Computed values

zinc tin arsenide (ZnSnAs2) in R3m / DFT-PBEsol (remark: doubtful: it includes the strain energy of another functional's geometry) / E_f: -0.11 eV atom⁻¹ [experimental value: ZnSnAs2 (I-42d): formation enthalpy -58.6 kJ/mol]
Bi8FePt7Ru8 in Fm-3m / DFT-PBE / lattice parameter a: 12.33 Å
ordered In0.5Ga0.5Bi in P-4m2 / TPSS / average electron speed at the Fermi level: 6.359 10⁵ m/s
S2SnZn in Pmm2 / DFT-PBEsol / near-Fermi-level density of states (DOS, window half-width ≈ 0.2 eV): 0.211 states/eV per atom / average electron speed at the Fermi level: 6.888 10⁵ m/s